Compound  Space group  Case  Functional  Remark  Result
alpha-Al2O3  -  Li_Al, total magnetic moment 1 μB for q = +1 and 0 μB for q = 0  HSE06  -  (+1/0) donor level above the valence band 0.81 eV; (+1/0) donor level below the conduction band 7.30 eV
Nb dissolved interstitially in a-SiCN:H with 39% H  -  ground-state site in each structural model, averaged over models  r2SCAN+rVV10 on r2SCAN geometries  not checked against measurements; the glass is a bond-switching model  (+2/+1) double donor level above the valence band 0.63 eV; (+1/0) donor level above the valence band 1.40 eV
Al3GaP4  P-43m  Si_i, ordered alloy  HSE06  a lower state may be missing; a charge may not be stable; this method missed its lab check  (+2/+1) double donor level above the valence band 1.24 eV; (+2/+1) double donor level below the conduction band 1.07 eV; (+1/0) donor level above the valence band 1.25 eV; (+1/0) donor level below the conduction band 1.06 eV; (0/-1) acceptor level above the valence band 2.25 eV; (0/-1) acceptor level below the conduction band 0.06 eV
zinc-blende GaAs  F-43m  Si on As's site next to a vacancy of Ga, net spin 1 μB at charge -1 and 0 μB at charge -2  DD-r2SCAN  one charge is never the lowest (negative U)  (-1/-2) double acceptor level above the valence band 0.46 eV; (-1/-2) double acceptor level below the conduction band 0.88 eV
luzonite AlGa3As4  P-43m  Rh_Ga, ordered alloy  r2SCAN with HSE06 band edges  less sure for a partly filled d or f shell  (+1/0) donor level above the valence band 0.48 eV; (+1/0) donor level below the conduction band 1.19 eV; (0/-1) acceptor level above the valence band 0.85 eV; (0/-1) acceptor level below the conduction band 0.82 eV
Zn7MgSe8  F-43m  Pd_i, ordered alloy  r2SCAN with HSE06 band edges  a lower state may be missing; less sure for a partly filled d or f shell; the host's gap may be too narrow  (+1/0) donor level above the valence band 0.77 eV; (+1/0) donor level below the conduction band 1.73 eV
ZrHfO4  P2_1  Cd_Zr, ordered alloy  G₀W₀@r2SCAN + r2SCAN relaxation energies  may be too deep; a charge may not be stable; the host's gap may be too narrow; the carriers probably lie mostly on the host's atoms; not converged with the cell's size; not checked against measurements  (0/-1) acceptor level above the valence band 1.41 eV; (-1/-2) double acceptor level above the valence band 0.74 eV
cubic Y2O3  -  Zn_Y, Y site in a shell of 6 O, mean radius 2.28 Å, charge states -1 and -2 with net moments of 0 μB and 1 μB respectively  r2SCAN  it has rearranged away from the named sites; one charge is never the lowest (negative U); one charge would lose its carrier to a band; the host itself traps this carrier about as well; this method missed its lab check  (-1/-2) double acceptor level above the valence band 4.80 eV; (-1/-2) double acceptor level below the conduction band -0.13 eV